We ran LDA on r2SCAN+rVV10 geometries on the 180° domain wall on the (31-40) plane in wurtzite MgTe (an IDB* with a kink every 3½ cells, whose step moves those kinks) (remark: not checked against measurements) and found that its EDW is 80.3 mJ/m² and its ΔE‡ for a one-step displacement of the whole domain wall, per wall area is 39.9 mJ/m². We ran DFT (PBEsol) on the 180° domain wall on the (11-20) plane in wurtzite AlN (the armchair inversion boundary, at +1% biaxial strain across the polar axis) (remark: not checked against measurements) and found that its EDW is 278.3 mJ/m², its ΔE‡ for a one-step displacement of the whole domain wall, per wall area is 249.2 mJ/m² and its polarization difference across the domain wall is 257.5 μC cm⁻². When the 180° domain wall on (010) in polar orthorhombic (Pca21) Hf0.500Zr0.500O2 (with the tetragonal pattern kept and the polar layers in register, one random arrangement of 216 sites) is calculated with LDA on r2SCAN+rVV10 geometries (remark: not checked against measurements), the EDW is 405 mJ/m² and the mean barrier for the wall to move one step, held flat (with oxygen staying in its cation tetrahedron) is 31 mJ/m². We ran r2SCAN+rVV10 on the (100) 180° domain wall in orthorhombic Pca21 ZrO2 (with the tetragonal pattern kept and the polar layers in register, strained across the polar axis by +3% along a and 0% along b) (remark: not checked against measurements) and found that its EDW is 206.3 mJ/m², its domain-wall migration barrier for a one-step shift of the whole wall, with O staying in its cation tetrahedron is 74.0 mJ/m², its critical field for rigid domain-wall motion at 0 K with oxygen remaining in its cation tetrahedron is 7.4 MV/cm, its ΔP across the domain wall with O confined to its cation tetrahedron is 93.2 μC cm⁻² and its interfacial expansion normal to the DW is 6 pm. When the 180° domain wall on the (21-30) plane in wurtzite Ga0.870Sc0.130N (an IDB* with a kink every 2½ cells, whose step moves those kinks, one random arrangement of 216 sites) is calculated with LDA on r2SCAN+rVV10 geometries (remark: not checked against measurements), the EDW is 309 mJ/m². When the 180° domain wall on the (11-20) plane in wurtzite BeO (the armchair inversion boundary, at +2% biaxial strain across the polar axis) is calculated with HSE06 on r2SCAN+rVV10 geometries (remark: not checked against measurements), the EDW is 216 mJ/m² and the ΔE‡ for a one-step displacement of the whole domain wall, per wall area is 269.5 mJ/m². We ran HSE06 on r2SCAN+rVV10 geometries on the 180° domain wall on the (21-30) plane in wurtzite Al0.500Ga0.500N (an IDB* with a kink every 2½ cells, whose step moves those kinks, one random arrangement of 216 sites) (remark: not checked against measurements) and found that its EDW is 331 mJ/m². We ran HSE06 on r2SCAN+rVV10 geometries on the 180° domain wall on the (10-10) plane in wurtzite BN (the zigzag inversion boundary IDB*, at +4% biaxial strain across the polar axis) (remark: not checked against measurements) and found that its EDW is 683.2 mJ/m² and its ΔE‡ for a one-step displacement of the whole domain wall, per wall area is 1622.6 mJ/m². We ran DFT (r2SCAN) on the 180° domain wall on (31-40) in wurtzite InN (an IDB* with a kink every 3½ cells, whose step moves those kinks, at +4% biaxial strain across the polar axis) (remark: not checked against measurements; one structure has almost no gap) and found that its EDW is 177.3 mJ/m² and its ΔE‡ for a one-step displacement of the whole domain wall, per wall area is 59.7 mJ/m². When the 180° domain wall on the (21-30) plane in wurtzite ZnO (an IDB* with a kink every 2½ cells, whose step moves those kinks, at +1% biaxial strain across the polar axis) is calculated with r2SCAN+rVV10 (remark: not checked against measurements), the EDW is 193.3 mJ/m², the ΔE‡ for a one-step displacement of the whole domain wall, per wall area is 76.2 mJ/m² and the polarization difference across the domain wall is 161.4 μC cm⁻². We ran HSE06 on r2SCAN+rVV10 geometries on the 180° domain wall on the (10-10) plane in wurtzite Ga0.954B0.046N (the zigzag inversion boundary IDB*, one random arrangement of 216 sites) (remark: not checked against measurements) and found that its EDW is 301 mJ/m² and its mean DW migration barrier, planar wall, per step is 559 mJ/m². When the 180° domain wall on the (21-30) plane in wurtzite ZnS (an IDB* with a kink every 2½ cells, whose step moves those kinks, at +4% biaxial strain across the polar axis) is calculated with DFT (r2SCAN) (remark: not checked against measurements), the EDW is 123.6 mJ/m², the ΔE‡ for a one-step displacement of the whole domain wall, per wall area is 69.3 mJ/m² and the polarization difference across the domain wall is 116.1 μC cm⁻². We ran r2SCAN+rVV10 on the (110) 180° domain wall in orthorhombic Pca21 HfO2 (with the tetragonal pattern kept and the polar layers in register) (remark: not checked against measurements) and found that its EDW is 395.7 mJ/m², its domain-wall migration barrier for a one-step shift of the whole wall, with O staying in its cation tetrahedron is 79.6 mJ/m², its critical field for rigid domain-wall motion at 0 K with oxygen remaining in its cation tetrahedron is 4.9 MV/cm, its ΔP across the domain wall with O confined to its cation tetrahedron is 108.0 μC cm⁻² and its interfacial expansion normal to the DW is 1 pm. We ran PBEsol on r2SCAN+rVV10 geometries on the 180° domain wall on the (21-30) plane in wurtzite Al0.870Sc0.130N (an IDB* with a kink every 2½ cells, whose step moves those kinks, one random arrangement of 216 sites) (remark: not checked against measurements) and found that its EDW is 236 mJ/m². When the 180° domain wall on (31-40) in wurtzite GaN (an IDB* with a kink every 3½ cells, whose step moves those kinks, at -1% biaxial strain across the polar axis) is calculated with LDA on r2SCAN+rVV10 geometries (remark: not checked against measurements), the EDW is 412.7 mJ/m² and the ΔE‡ for a one-step displacement of the whole domain wall, per wall area is 170.7 mJ/m². When the 180° domain wall on the (31-40) plane in wurtzite LiI (an IDB* with a kink every 3½ cells, whose step moves those kinks) is calculated with HSE06 on r2SCAN+rVV10 geometries (remark: not checked against measurements), the EDW is 23.7 mJ/m² and the ΔE‡ for a one-step displacement of the whole domain wall, per wall area is 13.4 mJ/m². When the 180° domain wall on the (11-20) plane in wurtzite Al0.750In0.250N (the armchair inversion boundary, one random arrangement of 240 sites) is calculated with PBEsol on r2SCAN+rVV10 geometries (remark: not checked against measurements), the EDW is 294 mJ/m² and the mean DW migration barrier, planar wall, per step is 267 mJ/m². We ran LDA on r2SCAN+rVV10 geometries on the 180° domain wall on the (21-30) plane in wurtzite CuI (an IDB* with a kink every 2½ cells, whose step moves those kinks, at -3% biaxial strain across the polar axis) (remark: not checked against measurements; a lower form on the path isn't counted) and found that its EDW is -32.4 mJ/m². When the 180° domain wall on the (21-30) plane in wurtzite CdS (an IDB* with a kink every 2½ cells, whose step moves those kinks, at -3% biaxial strain across the polar axis) is calculated with DFT (PBEsol) (remark: not checked against measurements), the EDW is 145.4 mJ/m², the ΔE‡ for a one-step displacement of the whole domain wall, per wall area is 90.7 mJ/m² and the polarization difference across the domain wall is 119.2 μC cm⁻². We ran HSE06 on r2SCAN+rVV10 geometries on tetragonal PbTiO3 with a 180° domain wall parallel to (110) (at -1% biaxial strain across the polar axis) (remark: not checked against measurements) and found that its EDW is 245.7 mJ/m². When the (010) 180° domain wall in orthorhombic Pca21 Hf0.125Zr0.875O2 (with the tetragonal pattern reversed and the polar layers in register, which is locally Pbca, one random arrangement of 168 sites) is calculated with HSE06 on r2SCAN+rVV10 geometries (remark: not checked against measurements), the EDW is 8 mJ/m² and the mean barrier for the wall to move one step, held flat (with oxygen staying in its cation tetrahedron) is 478 mJ/m². When the 180° domain wall on the (10-10) plane in wurtzite AlP (the zigzag inversion boundary IDB*) is calculated with LDA on r2SCAN+rVV10 geometries (remark: not checked against measurements), the EDW is 207.6 mJ/m² and the ΔE‡ for a one-step displacement of the whole domain wall, per wall area is 427.2 mJ/m². We ran DFT (PBEsol) on the 180° domain wall on (010) in polar orthorhombic (Pca21) Hf0.5Zr0.5O2 (with the tetragonal pattern reversed and the polar layers in register, which is locally Pbca, cations ordered in planes that alternate along a) (remark: not checked against measurements) and found that its EDW is -24 mJ/m², its barrier for the whole wall to move one step with oxygen crossing the cation plane is 208.4 mJ/m² and its polarization difference across the wall, with oxygen crossing the cation plane is 133.9 μC cm⁻². We ran DFT (r2SCAN) on the 180° domain wall on (21-30) in wurtzite CuBr (an IDB* with a kink every 2½ cells, whose step moves those kinks, at +3% biaxial strain across the polar axis) (remark: not checked against measurements) and found that its EDW is 21.3 mJ/m², its ΔE‡ for a one-step displacement of the whole domain wall, per wall area is 26.2 mJ/m² and its polarization difference across the domain wall is 52.9 μC cm⁻². When the 180° domain wall on (10-10) in R3c LiTaO3 (the X wall) is calculated with HSE06 on r2SCAN+rVV10 geometries (remark: not checked against measurements; the cell's two walls differ), the EDW is 80.9 mJ/m² and the ΔE‡ for a one-step displacement of the whole domain wall, per wall area is 9.5 mJ/m². We ran r2SCAN on r2SCAN+rVV10 geometries on the 180° domain wall on (11-20) in wurtzite Al0.583Sc0.417N (the armchair inversion boundary, one random arrangement of 240 sites) (remark: not checked against measurements) and found that its EDW is 176 mJ/m² and its mean DW migration barrier, planar wall, per step is 141 mJ/m². When the (010) 180° domain wall in orthorhombic Pca21 Hf0.875Ti0.125O2 (with the tetragonal pattern kept and the polar layers in register, one random arrangement of 216 sites) is calculated with HSE06 on r2SCAN+rVV10 geometries (remark: not checked against measurements), the EDW is 216 mJ/m² and the mean barrier for the wall to move one step, held flat (with oxygen staying in its cation tetrahedron) is 83 mJ/m². We ran HSE06 on r2SCAN+rVV10 geometries on the 180° domain wall on the (11-20) plane in wurtzite Al0.750Mg0.125Ti0.125N (the armchair inversion boundary, one random arrangement of 240 sites) (remark: not checked against measurements) and found that its EDW is 247 mJ/m² and its mean DW migration barrier, planar wall, per step is 212 mJ/m². We ran PBEsol on r2SCAN+rVV10 geometries on the 180° domain wall on the (21-30) plane in wurtzite Al0.667Sc0.333N (an IDB* with a kink every 2½ cells, whose step moves those kinks, one random arrangement of 216 sites) (remark: not checked against measurements) and found that its EDW is 194 mJ/m². We ran HSE06 on r2SCAN+rVV10 geometries on the 180° domain wall on (10-10) in wurtzite Al0.500Mg0.250Hf0.250N (the zigzag inversion boundary IDB*, one random arrangement of 216 sites) (remark: not checked against measurements) and found that its EDW is 153 mJ/m² and its mean DW migration barrier, planar wall, per step is 220 mJ/m². When the 180° domain wall on (21-30) in wurtzite Ga0.565Sc0.435N (an IDB* with a kink every 2½ cells, whose step moves those kinks, one random arrangement of 216 sites) is calculated with HSE06 on r2SCAN+rVV10 geometries (remark: not checked against measurements), the EDW is 203 mJ/m². We ran HSE06 on r2SCAN+rVV10 geometries on the 180° domain wall on the (11-20) plane in wurtzite MgS (the armchair inversion boundary) (remark: not checked against measurements) and found that its EDW is 89.4 mJ/m² and its ΔE‡ for a one-step displacement of the whole domain wall, per wall area is 101.6 mJ/m².